Computed values

compound & space group & case & theory & valence band maximum below the vacuum level [eV] \\
\hline
(001) Cs$_2$PbBrI$_3$ surface & Immm & 9.5 Å film & HSE06 & 5.40 \\